We ran r²SCAN on MnCoRuAl (space group F-43m) and found that its maximum spin moment within an atomic sphere is 3.26 μB. We ran r²SCAN on Y4GaS3 (space group I4/mmm) and found that its electron occupation of the 4d subshell per yttrium atom is 2.1, its electron occupation of the 4s subshell per gallium atom is 1.2, its barycentre of the filled part of the Ga 4s band referenced to the Fermi energy is -6.19 eV, its electron occupation of the 4p subshell per gallium atom is 2.5, its barycentre of the filled part of the Ga 4p band referenced to the Fermi energy is -1.26 eV and its electron occupation of the 3p subshell per sulfur atom is 4.7. We ran r²SCAN on Ca3Au2Zn2P4 (space group P-3m1) and found that its stiffness coefficient c11 is 158 GPa, its stiffness coefficient c12 is 71.6 GPa, its stiffness coefficient c13 is 36.2 GPa, its stiffness coefficient c33 is 107 GPa, its stiffness coefficient c44 is 35.0 GPa and its stiffness coefficient c14 is -1.8 GPa. When LaPdAg2 (space group Cmcm) is calculated with r²SCAN, the g(EF) is 0.39 per eV per atom. We ran r²SCAN on LaPdAsO (space group P4/nmm) and found that its V/N is 18.7 Å³/atom. When Li4RhH5 (space group I4/mmm) is calculated with r²SCAN, the imaginary part of the dielectric constant due to interband transitions at 0.5 eV is 8.5, the imaginary part of the dielectric constant due to interband transitions at 0.75 eV is 11, the imaginary part of the dielectric constant due to interband transitions at 1 eV is 8.0, the imaginary part of the dielectric constant due to interband transitions at 1.25 eV is 4.9, the imaginary part of the dielectric constant due to interband transitions at 1.5 eV is 3.9 and the imaginary part of the dielectric constant due to interband transitions at 2 eV is 2.0. We ran r²SCAN on UB2C (space group R-3m) and found that its resistivity × MFP, worst axis is 40.1 ×10⁻¹⁶ Ω m² and its current spin polarisation P is -31 %. We ran r2SCAN+rVV10 on KYCuSe3 (space group P21/m) and found that its electric field gradient Vzz at Cu is -5.03 ×10²¹ V/m², its electric field gradient asymmetry η at the copper nucleus is 0.58, its Cu quadrupolar coupling magnitude is 26.8 MHz and its frequency of the uppermost Cu NQR line is 14.1 MHz. We ran r2SCAN+U on Mg14ZnMnO16 (space group Pmmm) and found that its net magnetization is 0.00 μB/atom. When Na6CdGe2 (space group C2/m) is calculated with r²SCAN, the PDOS(EF) of cadmium 4d orbitals per eV per atom of Cd is 0.002, the PDOS(EF) of germanium 4s orbitals per eV per atom of Ge is 0.003 and the PDOS(EF) of germanium 4p orbitals per eV per atom of Ge is 0.12. When Ca2MnCrN4 (space group Pmmn) is calculated with r²SCAN, the g(EF) is 0.053 per eV per atom. When KIn(SO4)2 (space group C2/m) is calculated with r²SCAN, the S–O nearest-neighbor distance is 1.44 Å, the In–O nearest-neighbor distance is 2.12 Å and the K–O nearest-neighbor distance is 2.83 Å. We ran r2SCAN+rVV10 on FrAmSe4 (space group P4/nbm) and found that its g(EF) is 0.39 per eV per atom. When Na2PbF6 (space group P42/mnm) is calculated with r²SCAN, the ΔHf is -2.58 eV per atom. When SrCa11 (space group P4/mmm) is calculated with r²SCAN, the compression modulus is 17 GPa. We ran HSE on NaAgSbBr6 (space group P312) and found that its largest sphere-integrated Sb moment magnitude is 0.15 μB and its largest sphere-integrated Br moment magnitude is 0.10 μB. When Sr2RhF7 (space group P21/c) is calculated with r2SCAN+SOC, the energy separation of the spin-split valence bands is 0.00 meV, the valence-band linear Rashba/Dresselhaus spin-splitting coefficient is 0.00 eV Å, the conduction-electron spin splitting is 0.00 meV and the coefficient α of the linear-in-k spin splitting in the conduction band is 0.00 eV Å. When Sb2AsP (space group Cm) is calculated with r2SCAN+rVV10 shifted to the HSE06 gap, the refractive index extrapolated to infinite wavelength is 4.46, the ion-clamped dielectric constant is 19.9, the 589 nm refractive index is 5.06, the long-wavelength Δn is 0.433, the refractive-index anisotropy at 589 nm is 1.598 and the absorption threshold for vertical transitions at α = 1 μm⁻¹ is 0.61 eV. We ran r²SCAN on Sr2Ni3RhSb4 (space group P-4m2) and found that its avg. Bader vol. (Sr) is 18.4 Å^3, its avg. Bader vol. (Ni) is 16.3 Å^3, its avg. Bader vol. (Rh) is 21.5 Å^3 and its avg. Bader vol. (Sb) is 25.8 Å^3. When Mg2AuGa (space group P4/mmm) is calculated with r²SCAN, the V/N is 18.0 Å³/atom. When Er2ZrS5 (space group Pnma) is calculated with r²SCAN, the E(VB) − E(VB−1) is 0.10 eV. When Fr2LiAsO4 (space group Cmc21) is calculated with r2SCAN shifted to the HSE06 gap, the absorption threshold for vertical transitions at α = 1 μm⁻¹ is 5.90 eV, the calculated E_onset − Eg is 0.70 eV, the absorption threshold for vertical transitions at α = 10 μm⁻¹ is 6.63 eV, the direct-transition absorption coefficient α(589 nm) is 0.00 per μm and the theoretical maximum power conversion efficiency of a 0.5 μm thick solar cell from direct absorption is 0.0 %. We ran r2SCAN+rVV10 on CuH10C10P2O2I (space group C2) and found that its stiffness coefficient c46 is -1.9 GPa. When PdPt2Bi4 (space group C2/m) is calculated with r2SCAN+rVV10, the Pt–Bi nearest-neighbor distance is 2.75 Å and the Pd–Bi nearest-neighbor distance is 2.82 Å.